| formula | functional | remark | binding energy of the free neutral atom to the sheet (positive if bound) [eV] |
|---|---|---|---|
| an adatom of Co on free-standing monolayer phosphorene | r²SCAN+rVV10 | the same atoms are lower as another defect; not checked against measurements | 3.23 |
| interstitial Al inside the layer in free-standing monolayer 2H-WSe2 | HSE06 | the same atoms are lower as another defect; not checked against measurements | -1.02 |
| interstitial Fe inside the layer in free-standing monolayer 2H-MoSe2 | rev-vdW-DF2 | the same atoms are lower as another defect; not checked against measurements | 1.72 |
| in-layer Si interstitial defect in free-standing ML 2H-MoS2 | rev-vdW-DF2 | the same atoms are lower as another defect; not checked against measurements | 0.25 |
| interstitial Cu inside the layer in free-standing monolayer InSe | rev-vdW-DF2 | depends on the cell's size; the same atoms are lower as another defect; its spin or shape changed in this method; not checked against measurements | 2.13 |
| S adatom defect in free-standing monolayer WS2 (2H phase) | r²SCAN+rVV10 | not checked against measurements | 1.87 |
| extra Ti atom on the Se side of free-standing Janus monolayer WSSe in the 2H phase | HSE06 | the same atoms are lower as another defect; not checked against measurements | 0.91 |
| F adatom on a freestanding 1T-phase HfS2 monolayer | rev-vdW-DF2 | depends on the cell's size; not checked against measurements | 2.99 |
| Pt adatom defect in free-standing monolayer MoTe2 (2H phase) | HSE06 | the same atoms are lower as another defect; not checked against measurements | 2.83 |
| an adatom of Au on free-standing monolayer GaTe | rev-vdW-DF2 | the same atoms are lower as another defect; not checked against measurements | 1.47 |
| Ni adatom on a freestanding 1T-phase HfSe2 monolayer | r²SCAN+rVV10 | not checked against measurements | 4.01 |
| Al adatom on a freestanding GaS monolayer | HSE06 | not checked against measurements | 0.64 |
| interstitial Zr inside the layer in free-standing monolayer 1T-ZrSe2 | r²SCAN+rVV10 | depends on the cell's size; the same atoms are lower as another defect; not checked against measurements | 5.02 |
| Fe atom at an interstitial site inside a suspended 1T-SnS2 monolayer | rev-vdW-DF2 | the same atoms are lower as another defect; not checked against measurements | 3.74 |
| an adatom of Au on free-standing monolayer SnS (puckered) | HSE06 | not checked against measurements | 1.25 |
| Al_ad on free-standing monolayer PdSe2 (pentagonal) | HSE06 | depends on the cell's size; not checked against measurements | 3.33 |
| an adatom of Ni on free-standing monolayer h-BN | HSE06 | not checked against measurements | 0.15 |
| Co atom at an interstitial site inside a suspended 1T-PtSe2 monolayer | rev-vdW-DF2 | depends on the cell's size; not checked against measurements | 2.97 |
| an adatom of Se on free-standing monolayer SnSe (puckered) | rev-vdW-DF2 | not checked against measurements | 2.13 |